When La on Hf's site next to Ta on Hf's site in monoclinic HfO2 (P21/c) (in its lowest form at each charge) is calculated with HSE06 (remark: not checked against measurements), the relaxation volume ΔV_rel of the +1 charge state, Fermi energy at the valence band edge is 11.1 Å3 and the ΔV_rel (q = +1, E_F = E_C) is 11.2 Å3.
When a Mn substitutional on Ga adjacent to F at an interstitial site in wurtzite GaN (lowest-energy configuration for each charge state) is calculated with r²SCAN (remark: not checked against measurements), the relaxation volume ΔV_rel of the +1 charge state, Fermi energy at the valence band edge is 6.2 Å3, the ΔV_rel (q = +1, E_F = E_C) is 11.9 Å3, the linear strain dependence of the formation energy under in-plane biaxial tension on (001), defect charge +1, Fermi level pinned at the valence band edge is -157 meV/%, the minimum ∂E_form/∂ε over orientations, uniaxial tension along [100] with lateral relaxation, charge state +1, Fermi level at E_v is -59 meV/% and the max ∂E_form/∂ε for [100] uniaxial stress, tension positive, maximum taken over orientations, charge state q = +1, ε_F = VBM is -41 meV/%.
When a Mg substitutional on Al adjacent to a Mg substitutional on Al in θ-Al2O3 (C2/m) (lowest-energy configuration for each charge state) is calculated with HSE06 (remark: not checked against measurements), the Ω_rel at q = 0 is 12.3 Å3.
When S on N's site next to a vacancy of N in wurtzite AlN (P63mc) (in its lowest form at each charge) is calculated with DD-r2SCAN (remark: not checked against measurements), the relaxation volume ΔV_rel of the +1 charge state, Fermi energy at the valence band edge is 11.9 Å3, the ΔV_rel (q = +1, E_F = E_C) is 19.0 Å3, the linear strain dependence of the formation energy under in-plane biaxial tension on (001), defect charge +1, Fermi level pinned at the valence band edge is -128 meV/%, the minimum ∂E_form/∂ε over orientations, uniaxial tension along [100] with lateral relaxation, charge state +1, Fermi level at E_v is -86 meV/% and the max ∂E_form/∂ε for [100] uniaxial stress, tension positive, maximum taken over orientations, charge state q = +1, ε_F = VBM is -7 meV/%.
We ran DD-r2SCAN on a Tc substitutional on In in ZB InP (lowest-energy configuration for each charge state) and found that its Ω_rel at q = 0 is -15.2 Å3, its formation energy sensitivity to equibiaxial tensile strain in the (001) plane for the defect with charge 0, ∂E_form/∂ε is 61 meV/% and its formation energy change per unit tensile strain under [110] uniaxial stress, defect charge 0 is 30 meV/%.